{"formula": "RbCu2PSe4", "sg": "No. 152", "xc": "HSE06", "calculated VBM–CBM gap [eV]": 2.0}
{"formula": "Zn2SnSeSCl4", "sg": "No. 54", "xc": "HSE06", "calculated VBM–CBM gap [eV]": 2.3}
{"formula": "La2NiCu3Si4", "sg": "No. 115", "xc": "r2SCAN", "calculated VBM–CBM gap [eV]": 0.0}
{"formula": "Si3P4", "sg": "C2/m", "xc": "HSE06", "calculated VBM–CBM gap [eV]": 1.4}